First-principles data

W3GeSi5 (Fmm2, No. 42) | r2SCAN+SOC (remark: doubtful: it includes the strain energy of another functional's geometry) | formation enthalpy: -0.20 eV per atom
rhombohedral graphite (C) (R-3m, No. 166), two-dimensional crystal, number of layers: 1 | rev-vdW-DF2 | minimum optical phonon frequency ω_min at the Γ point (imaginary modes negative): 865.4 cm-1
LaRu2P2 (I4/mmm), (101) surface, 3.8 Å film | DFT (PBEsol) | mean nearest-neighbour (NN) spacing: 2.414 Å | film thickness (nucleus to nucleus): 2.401 Å | shortest interatomic distance d_min: 2.261 Å
fcc Ac(110), film thickness 7.8 Å | PET-MAD-S 1.6 (machine-learned potential) | surface formation energy: 0.68 J m⁻²